DFT results

[DFT (PBEsol)] CrLaKO₄ (space group Cmmm), AFM, alternating (001) planes (remark: doubtful): D(E) averaged from about 0.4 eV below to about 0.4 eV above E_F = 0.427 states/eV per atom, spin polarisation in the vicinity of the Fermi level = 2.12 %
[DFT (r2SCAN)] GaPtCa (space group Pnma), +2% axial strain along [100] at fixed cross-section: D(E) averaged from about 0.4 eV below to about 0.4 eV above E_F = 0.524 states/eV per atom, strain-induced change in total energy = 2.910 meV atom⁻¹, uniaxial stress (tension positive) = 2.155 GPa
[DFT (LDA)] TaMo3S8 (space group P-6m2), -1% biaxial strain in the (0001) plane: D(E) averaged from about 0.4 eV below to about 0.4 eV above E_F = 0.173 states/eV per atom
[DFT (LDA)] In₃Ag₂Au₃Pd₄ (space group P3̄m1): D(E) averaged from about 0.4 eV below to about 0.4 eV above E_F = 0.344 states/eV per atom
[DFT (r2SCAN)] FeNi (space group R3̄m): D(E) averaged from about 0.4 eV below to about 0.4 eV above E_F = 0.824 states/eV per atom, spin polarisation in the vicinity of the Fermi level = -69.73 %, largest local spin magnetic moment μ_spin = 2.774 μ_B; vs expt.: Fe0.5Ni0.5 (alloy, Fm-3m): ordered moment = 2.6 μB (for Fe, neutron diffraction and magnetometry)
[SCAN] Ni₂CoRuSi₈ (space group Cmmm), P = 12 GPa: D(E) averaged from about 0.4 eV below to about 0.4 eV above E_F = 0.212 states/eV per atom
[DFT (PBEsol)] AlB₅N₄As₂ (space group Cm), keeping the AlB₅N₄P₂ lattice: D(E) averaged from about 0.4 eV below to about 0.4 eV above E_F = 0.146 states/eV per atom
[revTPSS] ordered W₀.₃₇₅Mo₀.₆₂₅N (space group P3̄m1), -3% biaxial strain parallel to (0001): D(E) averaged from about 0.4 eV below to about 0.4 eV above E_F = 0.368 states/eV per atom
[DFT (r2SCAN)] NbSi₆C₇ (space group R3m), +2% biaxial strain parallel to (0001): D(E) averaged from about 0.4 eV below to about 0.4 eV above E_F = 0.153 states/eV per atom, strain-induced change in total energy = 14.47 meV atom⁻¹, direction-averaged in-plane stress σ_ip (positive for tension) = 10.17 GPa
[DFT (LDA)] PbSi₅C₅Sn (space group P3m1): D(E) averaged from about 0.4 eV below to about 0.4 eV above E_F = 0.126 states/eV per atom
[DFT (PBE)] TaGeC2 (space group P3m1), P3m1 order with 38% unlike pairs: D(E) averaged from about 0.4 eV below to about 0.4 eV above E_F = 0.284 states/eV per atom
[DFT (r2SCAN)] SnSi₁₁ (space group C222), (001) in-plane biaxial strain of +1.5%, no out-of-plane cell relaxation: D(E) averaged from about 0.4 eV below to about 0.4 eV above E_F = 0.345 states/eV per atom, direction-averaged in-plane stress σ_ip (positive for tension) = 3.406 GPa
[DFT (PBEsol)] VTa5C6 (space group P-3m1): D(E) averaged from about 0.4 eV below to about 0.4 eV above E_F = 0.352 states/eV per atom
[DFT (r2SCAN)] WMo2N3 (space group P63/mmc), -2.4% biaxial strain in the (0001) plane: D(E) averaged from about 0.4 eV below to about 0.4 eV above E_F = 0.452 states/eV per atom
[DFT (PBE)] VTaTi₂O₈ (space group Pmm2), shear strain of +1.5% between the [100] and [001] directions: D(E) averaged from about 0.4 eV below to about 0.4 eV above E_F = 0.263 states/eV per atom, spin polarisation in the vicinity of the Fermi level = 47.98 %, largest local spin magnetic moment μ_spin = 1.504 μ_B
[DFT (r2SCAN)] WHfO₄ (space group Pmn2₁): D(E) averaged from about 0.4 eV below to about 0.4 eV above E_F = 0.337 states/eV per atom
[DFT (r2SCAN)] VGaC₂ (space group P3m1) (remark: doubtful: the average over energy may be far from the value at the Fermi level itself, and can even change the other way): D(E) averaged from about 0.4 eV below to about 0.4 eV above E_F = 0.311 states/eV per atom
[DFT (PBE)] NbZr₂HfO₈ (space group Pmm2), uniaxially strained by -1.6% along [001] (remark: doubtful): D(E) averaged from about 0.4 eV below to about 0.4 eV above E_F = 0.257 states/eV per atom
[rev-vdW-DF2] MoTi₂ZrSi₈ (space group C222), uniaxially strained by -2.4% along [001]: D(E) averaged from about 0.4 eV below to about 0.4 eV above E_F = 0.357 states/eV per atom
[DFT (r2SCAN)] ordered Hf₀.₂₅Zr₀.₅Ti₀.₂₅Si (space group Pm), -3% biaxial strain parallel to (001) (remark: doubtful: the average over energy may be far from the value at the Fermi level itself, and can even change the other way): D(E) averaged from about 0.4 eV below to about 0.4 eV above E_F = 0.295 states/eV per atom
[r2SCAN+D3(BJ)-ATM] Bi₃Te₂O (space group P3̄m1): D(E) averaged from about 0.4 eV below to about 0.4 eV above E_F = 0.332 states/eV per atom
[DFT (r2SCAN)] AuF₂, 2D form: D(E) averaged from about 0.4 eV below to about 0.4 eV above E_F = 0.448 states/eV per atom
[DFT (PBE)] Cr5Te8 (space group P-3m1): D(E) averaged from about 0.4 eV below to about 0.4 eV above E_F = 0.435 states/eV per atom, spin polarisation in the vicinity of the Fermi level = 66.01 %, largest local spin magnetic moment μ_spin = 3.100 μ_B
[DFT (PBE)] C14 Laves phase Fe₂Nb (space group P6₃/mmc), (0001) in-plane biaxial strain of -4.5%, no out-of-plane cell relaxation (remark: doubtful): D(E) averaged from about 0.4 eV below to about 0.4 eV above E_F = 1.184 states/eV per atom, spin polarisation in the vicinity of the Fermi level = 4.98 %, largest local spin magnetic moment μ_spin = 0.577 μ_B
[DFT (PBEsol)] Ta2NbWSe8 (space group P-1): D(E) averaged from about 0.4 eV below to about 0.4 eV above E_F = 0.625 states/eV per atom
[DFT (r2SCAN)] WZrS2Se2 (space group Pm): D(E) averaged from about 0.4 eV below to about 0.4 eV above E_F = 0.471 states/eV per atom
[TPSS] θ-CuAl₂: D(E) averaged from about 0.4 eV below to about 0.4 eV above E_F = 0.341 states/eV per atom
[rVV10] Au3AlGa2S3Se3 (space group Cm): D(E) averaged from about 0.4 eV below to about 0.4 eV above E_F = 0.241 states/eV per atom
[DFT (PBEsol)] TaNbN2 (space group P-6), +2% uniaxial strain along [0001]: D(E) averaged from about 0.4 eV below to about 0.4 eV above E_F = 0.134 states/eV per atom, strain-induced change in total energy = 7.545 meV atom⁻¹, uniaxial stress (tension positive) = 10.76 GPa
[rSCAN] Ti₆C₅ (space group C2/m): D(E) averaged from about 0.4 eV below to about 0.4 eV above E_F = 0.283 states/eV per atom
[DFT (PBEsol)] B2 ZnTi: D(E) averaged from about 0.4 eV below to about 0.4 eV above E_F = 0.712 states/eV per atom
[DFT (r2SCAN)] FeSb (space group P6₃/mmc), AFM, alternating (0001) planes: D(E) averaged from about 0.4 eV below to about 0.4 eV above E_F = 0.758 states/eV per atom, largest local spin magnetic moment μ_spin = 2.124 μ_B